{"formula": "hexagonal SrCuSb", "sg": "#194", "case": "-2% uniaxial deformation along [0001]", "xc": "r2SCAN meta-GGA", "strain energy [meV/atom]": 2.227, "axial stress under uniaxial loading (tensile positive) [GPa]": -1.311}
{"formula": "hexagonal InGaS3", "sg": "#194", "xc": "DFT (PBE)", "V/N [Å³ per atom]": 22}
{"formula": "hexagonal WMoS2Te2", "sg": "#187", "case": "ε_biax = +0.8% in the (0001) plane", "xc": "r2SCAN+rVV10", "strain energy [meV/atom]": 1.585, "mean biaxial stress (tension positive) [GPa]": 1.554}
{"formula": "monoclinic W2MoGeSi5", "sg": "#8", "case": "ε_biax = +2% in the (001) plane", "xc": "DFT (PBEsol)", "V/N [Å³ per atom]": 14}
{"formula": "trigonal Cd2HgSeTe2", "sg": "#156", "xc": "Stillinger-Weber (force field)", "min. optical phonon freq. at Γ (imag. as negative) [cm⁻¹]": 40.24}
{"formula": "NaCuS", "sg": "P4/nmm", "xc": "r2SCAN meta-GGA", "V/N [Å³ per atom]": 17}
{"formula": "rhombohedral SnSi3", "sg": "#166", "xc": "r2SCAN meta-GGA", "V/N [Å³ per atom]": 25}
{"formula": "trigonal Re2SSe3", "sg": "#164", "xc": "PBE+D3(BJ)", "remark": "without LO-TO splitting", "highest-frequency Γ mode without LO–TO splitting [cm⁻¹]": 358}